| compound | symmetry | theory | G [GPa] | Young's modulus (Y) [GPa] |
|---|---|---|---|---|
| CoFeSc$_{2}$AlO$_{7}$ | No. 186 | r²SCAN+U | 74 | 195 |
| Mn$_{3}$CoRu$_{4}$ | No. 194 | r2SCAN | 91 | 237 |